First-principles data

compound, space group, theory, auxiliary-field quantum Monte Carlo correction to the cohesive energy [eV per atom]
LiZnScN2, #156, AFQMC on cohesion (against r²SCAN), -0.03
cesium tellurite, #164, AFQMC on cohesion (against r²SCAN), 0.01
BC6N, #160, AFQMC on cohesion (against r²SCAN), 0.01
Sc2Ti2O7, #12, AFQMC on cohesion (against r²SCAN), -0.12
Cu2ZnGeS4, P-42m, AFQMC on cohesion (against r²SCAN), 0.00
MgMo2O7, C2, AFQMC on cohesion (against r²SCAN), -0.03
Be3SiO4, #21, AFQMC on cohesion (against r²SCAN), -0.10
MgSc2O4, #227, AFQMC on cohesion (against r²SCAN), -0.04
Ba2ZrTiO6, Fm-3m, AFQMC on cohesion (against r²SCAN), 0.00
CuGaSe2, P-4m2, AFQMC on cohesion (against r²SCAN), 0.03
AlB4O6N, #216, AFQMC on cohesion (against r²SCAN), -0.02
yttrium carbodiimide, #12, AFQMC on cohesion (against r²SCAN), 0.00
tritin tetroxide, #12, AFQMC on cohesion (against r²SCAN+rVV10), -0.10
Cs4SiTe4, #215, AFQMC on cohesion (against r²SCAN), 0.06
TeSeO6, R-3, AFQMC on cohesion (against r²SCAN+rVV10), -0.21
CuAl2PN4, Pmn21, AFQMC on cohesion (against r²SCAN), 0.02